## Ru4VSi3 [Im-3m]
r²SCAN results
cell volume per atom: 12.5 A^3/atom